{"compound": "ScInN2", "space_group": "R-3m", "system": "neutral N vacancy, 28-atom cell, from the pure elements", "method": "r2SCAN meta-GGA", "remark": "doubtful: it includes the strain energy of another functional's geometry", "energy of formation [eV]": 3.44}
{"compound": "TiTaCo6", "space_group": "P4/mmm", "system": "neutral Ta-on-Ti antisite, 32-atom cell, from the pure elements", "method": "PET-OMat-S (machine-learned potential)", "energy of formation [eV]": 0.12}
{"compound": "Cd5SeTe4", "space_group": "Cm", "system": "neutral cadmium-site vacancy (site 3 of 5), 30-atom cell, chemical potentials of the pure elements", "method": "DFT (PBEsol)", "energy of formation [eV]": 2.72}
{"compound": "zirconium disulphide (ZrS2)", "space_group": "P-3m1", "system": "neutral sulfur-on-zirconium antisite defect, -4.5% biaxial (0001) strain, 27-atom supercell, S-rich conditions", "method": "PET-OMat-S+D3(BJ) (machine-learned potential)", "energy of formation [eV]": 1.18}
{"compound": "HfO8Si2Ti", "space_group": "I-4m2", "system": "neutral hafnium-on-silicon antisite defect (site 2 of 2), 36-atom cell, chemical potentials of the pure elements", "method": "AM05", "remark": "doubtful: it includes the strain energy of another functional's geometry", "energy of formation [eV]": 1.16}
{"compound": "CGe6Si7", "space_group": "P1", "system": "neutral germanium-site vacancy (site 2 of 6), 28-atom cell, chemical potentials of the pure elements", "method": "DFT (PBEsol)", "remark": "doubtful: it includes the strain energy of another functional's geometry", "energy of formation [eV]": 1.94}
{"compound": "HfMoN2", "space_group": "P3", "system": "neutral Mo-on-Hf antisite (6-fold site), 36-atom cell, from the pure elements", "method": "vdW-DF", "remark": "doubtful: it includes the strain energy of another functional's geometry", "energy of formation [eV]": 3.16}
{"compound": "NbSSe3W", "space_group": "P3m1", "system": "neutral native sulfur interstitial, 24-atom cell, chemical potentials of the pure elements", "method": "DFT (PBE)", "remark": "doubtful: it includes the strain energy of another functional's geometry", "energy of formation [eV]": 2.69}
{"compound": "In2SeTe", "space_group": "P1", "system": "neutral tellurium-site vacancy (site 1 of 4), 32-atom cell, chemical potentials of the pure elements", "method": "optB88-vdW", "remark": "doubtful: it includes the strain energy of another functional's geometry", "energy of formation [eV]": 1.09}
{"compound": "Ge3Si5", "space_group": "Amm2", "system": "neutral germanium-site vacancy (site 2 of 2), supercell of 32 atoms, under silicon-rich conditions", "method": "r2SCAN meta-GGA", "energy of formation [eV]": 3.16}
{"compound": "AsSbSnZn", "space_group": "R3m", "system": "neutral arsenic-on-tin antisite defect, 28-atom cell, chemical potentials of the pure elements", "method": "PBE+D3(BJ)", "remark": "doubtful: it includes the strain energy of another functional's geometry", "energy of formation [eV]": 0.64}
{"compound": "CuMgO2", "space_group": "I4_1/amd", "system": "neutral hydrogen interstitial, 32-atom cell, chemical potentials of the pure elements", "method": "PET-MAD-S 1.6 (machine-learned potential)", "energy of formation [eV]": 0.18}
{"compound": "Mo2SeTe7W2", "space_group": "Pm", "system": "neutral tungsten-site vacancy (next to 2 Se, 4 Te and 2 W), 24-atom cell, chemical potentials of the pure elements", "method": "r2SCAN meta-GGA", "remark": "doubtful: it includes the strain energy of another functional's geometry", "energy of formation [eV]": 2.17}
{"compound": "Sc3AlO6", "space_group": "R3", "system": "neutral O vacancy (site 2 of 2), 40-atom cell, from the pure elements", "method": "DFT (PBEsol)", "energy of formation [eV]": 6.68}
{"compound": "AgAu2", "space_group": "P-3m1", "system": "neutral silver-site vacancy, supercell of 27 atoms, under silver-rich conditions", "method": "MACE-MPA-0 (machine-learned potential)", "energy of formation [eV]": 0.62}
{"compound": "As7Ga4In3", "space_group": "Cm", "system": "neutral gallium-on-indium antisite defect (site 2 of 3), 42-atom cell, chemical potentials of the pure elements", "method": "MS2", "remark": "doubtful: it includes the strain energy of another functional's geometry", "energy of formation [eV]": -0.13}
{"compound": "Bi4Se3Te3", "space_group": "Cm", "system": "neutral selenium-site vacancy (site 1 of 3), 30-atom cell, chemical potentials of the pure elements", "method": "r²SCAN+D3(BJ)", "energy of formation [eV]": 2.35}
{"compound": "Ge4Si3Sn", "space_group": "P3m1", "system": "neutral silicon-site vacancy (site 1 of 3), 32-atom cell, chemical potentials of the pure elements", "method": "DFT-LDA", "energy of formation [eV]": 2.91}
{"compound": "GaAlAsSb", "space_group": "Pmm2", "system": "neutral Al vacancy, 32-atom cell, from the pure elements", "method": "PBE+D3(BJ)", "remark": "doubtful: it includes the strain energy of another functional's geometry", "energy of formation [eV]": 2.70}
{"compound": "AlCu2InO4", "space_group": "C2/m", "system": "neutral oxygen-site vacancy (next to 2 Al, 1 Cu and 1 In), biaxial ε_∥ = -0.5%, (001) plane in the ordered lattice's basis, cell size 32 atoms, μ_i at pure-element values", "method": "DFT (PBE)", "remark": "doubtful: it includes the strain energy of another functional's geometry", "energy of formation [eV]": 3.48}
{"compound": "BiSbSnTe4", "space_group": "R3m", "system": "neutral bismuth-site vacancy, 28-atom cell, chemical potentials of the pure elements", "method": "rev-vdW-DF2", "energy of formation [eV]": 1.83}
{"compound": "Mg2CdZnO4", "space_group": "P3m1", "system": "neutral Cd vacancy, 32-atom cell, from the pure elements", "method": "PET-OMat-S (machine-learned potential)", "energy of formation [eV]": 4.46}
{"compound": "Sb2Se2Te", "space_group": "R3m", "system": "neutral antimony-site vacancy (next to 6 Se), 35-atom cell, chemical potentials of the pure elements", "method": "rev-vdW-DF2", "energy of formation [eV]": 1.94}
{"compound": "MnFePd6", "space_group": "Fm-3m", "system": "neutral Pd-on-Mn antisite, 32-atom cell, from the pure elements", "method": "r2SCAN meta-GGA", "remark": "doubtful: it includes the strain energy of another functional's geometry", "energy of formation [eV]": 1.57}
{"compound": "As4Be2GeSi", "space_group": "I-4", "system": "neutral silicon-site vacancy, 40-atom cell, chemical potentials of the pure elements", "method": "DFT (PBEsol)", "energy of formation [eV]": 3.54}
{"compound": "HfSTe", "system": "neutral Hf vacancy in a sheet, under +2.4% of biaxial strain in its plane, 36-atom cell, from the pure elements", "method": "PW91", "remark": "doubtful: it includes the strain energy of another functional's geometry", "energy of formation [eV]": 4.24}
{"compound": "KO3Pd2", "space_group": "R-3m", "system": "neutral oxygen-site vacancy, 24-atom cell, chemical potentials of the pure elements", "method": "DFT-LDA", "remark": "doubtful: it includes the strain energy of another functional's geometry", "energy of formation [eV]": 2.84}
{"compound": "CaCl2-type GeO2", "space_group": "Pnnm", "system": "neutral O vacancy, under -1% of biaxial strain in the (100) plane, 24-atom cell, Ge-rich", "method": "r²SCAN+rVV10", "remark": "doubtful: it includes the strain energy of another functional's geometry", "energy of formation [eV]": 2.32}
{"compound": "Bi3SbY4", "space_group": "Pm-3m", "system": "neutral bismuth-on-antimony antisite defect, 32-atom cell, chemical potentials of the pure elements", "method": "PET-OMat-S+D3(BJ) (machine-learned potential)", "energy of formation [eV]": 0.51}
{"compound": "Co3NiSi8", "space_group": "Pm-3m", "system": "neutral cobalt-site vacancy, 24-atom cell, chemical potentials of the pure elements", "method": "r2SCAN meta-GGA", "energy of formation [eV]": 2.84}
{"compound": "CdHgTe2", "space_group": "P1", "system": "neutral copper interstitial, 24-atom cell, chemical potentials of the pure elements", "method": "PET-MAD-S 1.6 (machine-learned potential)", "energy of formation [eV]": 0.70}
{"compound": "In2AsSb", "space_group": "P3m1", "system": "neutral Sb-on-As antisite, 36-atom cell, from the pure elements", "method": "DFT-LDA", "remark": "doubtful: it includes the strain energy of another functional's geometry", "energy of formation [eV]": 0.00}